Calculated properties

BaCuSi (space group P-6m2), (11-20) surface, 10.3 Å film / r2SCAN+SOC / surface energy 0.78 J m-2
vanadium nickel germanide (VNiGe) (space group Pnma), (001) face, t_film = 14.0 Å / HSE (remark: doubtful: it includes the strain energy of another functional's geometry) / surface energy 2.18 J m-2
MgCd2Sn2Se5 (space group R3m), (11-20) surface, 4.1 Å film / r²SCAN (remark: doubtful: it includes the strain energy of another functional's geometry) / surface energy 0.16 J m-2
intermetallic Zr4NiBi2(101) surface (space group I4/mcm), t_film = 11.5 Å / HSE (remark: doubtful: it includes the strain energy of another functional's geometry) / surface energy 1.43 J m-2